Computed values

Within r2SCAN+rVV10, cubic Os2SnTi (211) (space group #225) is found to have an E_surf of 2.88 J/m².
Within r²SCAN, orthorhombic PdY2 (112) (space group #62) is found to have an E_surf of 1.12 J/m².
Within r²SCAN, orthorhombic As3InO12Sc2 (100) (space group #74) is found to have an E_surf of 0.64 J/m².
monoclinic N20Na5Ta12 (51-3) (space group #12) was studied in r²SCAN, where its E_surf equals 1.01 J/m².
tetragonal B2BeP4Si (100) (space group #82) was studied in r²SCAN, where its E_surf equals 1.57 J/m².
trigonal BaSn2Te2 (11-21) (space group #164) was studied in r2SCAN+rVV10 (remark: perhaps lowered by a distortion), where its E_surf equals 0.45 J/m².
cubic NNi3Pt (111) (space group #221) (NSP calculation) was studied in GGA-PBEsol, where its E_surf equals 2.01 J/m².
Within r²SCAN, orthorhombic Ni4RuY (111) (space group #65) is found to have an E_surf of 2.16 J/m².
tetragonal Hf2Ir2Y (103) (space group #139) was studied in r²SCAN, where its E_surf equals 1.71 J/m².
orthorhombic rubidium germanium chloride (201) (space group #33) was studied in r2SCAN+rVV10, where its E_surf equals 0.19 J/m².
orthorhombic CaGa2Pt (041) (space group #63) was studied in r²SCAN, where its E_surf equals 1.04 J/m².
orthorhombic CoFeTi (101) (space group #74) was studied in r²SCAN, where its E_surf equals 2.64 J/m².
Within r2SCAN+rVV10, the (010) surface of Sr8Zn4Ta3SbO20F4 (space group P-1) is found to have an E_surf of 1.26 J/m².
Within r2SCAN+rVV10, orthorhombic Cl4Cs2Ge (201) (space group #62) is found to have an E_surf of 0.21 J/m².
Within r2SCAN+rVV10, π-tin monoselenide (201) is found to have an E_surf of 0.40 J/m².
Within r2SCAN+rVV10, ε-Cu3Sn (121) (space group #59) is found to have an E_surf of 1.33 J/m².
Within r²SCAN, trigonal GeS4SeZr2 (11-20) (space group #156) is found to have an E_surf of 0.70 J/m².
cubic AlLiRh2 (111) (space group #225) was studied in r²SCAN, where its E_surf equals 2.00 J/m².
monoclinic CoNiSi2 (10-1) (space group #4) (NSP calculation) was studied in GGA-PBEsol, where its E_surf equals 1.63 J/m².
Within r²SCAN, hexagonal Al3C3Pr (10-10) (space group #187) (remark: may be polar) is found to have an E_surf of 1.76 J/m².
Within r²SCAN, rhombohedral Ag2MgS6Se2Sn3 (01-12) (space group #166) (remark: may be polar) is found to have an E_surf of 0.50 J/m².
Within r²SCAN, monoclinic O5SbTa (11-1) (space group #14) is found to have an E_surf of 1.23 J/m².
tetragonal zinc germanium nitride (210) (space group #115) was studied in r²SCAN, where its E_surf equals 2.10 J/m².
orthorhombic Ag2Sc3Zn2 (100) (space group #71) was studied in r²SCAN, where its E_surf equals 1.27 J/m².